Computed values

ZnGa$_{2}$GeP$_{4}$ (I$\bar{4}$) was studied in r2SCAN+rVV10, where its volume per atom equals 19.9 Å³/atom. Within HSEsol, Ga$_{5}$V$_{4}$O$_{16}$(PO$_{4}$)·H$_{2}$O (P1) is found to have a ΔE$_{f}$ of -2.15 eV atom⁻¹. Within r²SCAN, Zn$_{2}$Al (Pmma) is found to have a mass density of 5.84 g/cm3, a ΔE vs. competing phases of 43 meV atom⁻¹, a cohesion energy of 2.13 eV atom⁻¹ and a Fermi-level density of states of 0.29 per eV per atom. AgAu$_{2}$Sc$_{2}$InO$_{6}$ (C2/m) was studied in r²SCAN, where its mass density equals 7.87 g/cm3, its ΔE vs. competing phases equals 10 meV atom⁻¹ and its cohesion energy equals 5.15 eV atom⁻¹. MgZn7Sc4Ti8Ta4O40 (P2) was studied in r²SCAN, where its ΔE$_{f}$ equals -2.98 eV atom⁻¹. antiferrodistortive SrTiO$_{3}$ was studied in r²SCAN, where its net magnetization equals 0.00 Bohr magnetons per atom. Within r2SCAN+rVV10, LiIn$_{2}$AsTe$_{2}$ (I$\bar{4}$m2) is found to have a shear modulus of 15 GPa and a Young's modulus E of 40 GPa. A P-for-S substitution (PS) in ZnBeS$_{2}$ (Pna2$_{1}$) was studied in r2SCAN+rVV10, against HSE06's band edges, where its acceptor level above the VBM equals 1.22 eV, its distance of the deepest charge transition level from the closer band edge equals 1.22 eV, its acceptor-related photoluminescence band maximum ħω_max equals 3.01 eV and its defect capture barrier E$_{b}$ (classical) equals 5.12 eV. NaSbSe2 (C2/c) was studied in r²SCAN, where its r2SCAN electronic dielectric constant equals 9.67. Within r2SCAN+rVV10, Ag$_{2}$MgSnS$_{4}$ (I$\bar{4}$) is found to have a bulk modulus B$_{0}$ of 60 GPa. SrNb$_{2}$O$_{6}$ (P2$_{1}$/c) was studied in r²SCAN, where its ΔE$_{f}$ equals -3.13 eV atom⁻¹. HgCd$_{2}$F$_{6}$ (P$\bar{6}$) was studied in a fit to the RPA's screening (on r2SCAN's bands), where its range-separation parameter μ equals 1.50 Å⁻¹. The (110) surface plane of Co$_{2}$FeSi (Cmcm) was studied in r²SCAN, where its E$_{surf}$ equals 2.20 J/m^2. Within r2SCAN+U, the (121) surface plane of CuBeAlO$_{4}$ (Pnma) is found to have an E$_{surf}$ of 1.57 J/m^2. Ca$_{2}$NiAu (Pmmn) was studied in r²SCAN, where its volume per atom equals 23.5 Å³/atom. Within r²SCAN, ScIr2Si2 (I4/mmm) is found to have a volume per atom of 15.6 Å³/atom. LaY$_{2}$N$_{3}$ (P6$_{1}$) was studied in r²SCAN, where its volume per atom equals 18.6 Å³/atom. chalcopyrite-ordered Ga$_{2}$SbAs was studied in r²SCAN, where its r2SCAN electronic dielectric constant equals 13.50. Within r2SCAN+U, the (010) surface plane of BeV$_{2}$O$_{4}$ (P2$_{1}$/c) is found to have an E$_{surf}$ of 1.84 J/m^2. Ba$_{5}$SrMg$_{2}$Si$_{4}$O$_{16}$ (P2) was studied in r²SCAN, where its net magnetization equals 0.00 Bohr magnetons per atom. Within r2SCAN+rVV10, CsTa₉Te₁₆ (P3̄m1, No. 164) is found to have a maximum local magnetic moment of 0.96 μ_B, a volume magnetization μ$_{0M}$ of 0.00 T, a Fermi-level spin polarization magnitude of 0.00 % and a ferromagnetic stabilization energy relative to the lowest competing magnetic order of -33 meV per magnetic atom. Within r²SCAN, the (110) surface plane of VMn (Pm$\bar{3}$m) is found to have an E$_{surf}$ of 2.24 J/m^2. Ta2PtAl3 (P63/mmc) was studied in r²SCAN, where its volume per atom equals 15.4 Å³/atom. Within HSE, ZnAl$_{3}$GeN$_{5}$ (P1) is found to have a calculated minimum direct band gap of 3.89 eV.